crystal & space group & functional & low-frequency dielectric constant \\
\hline
HfZrGe2O8 & Cm & DFT (PBEsol) & 13 \\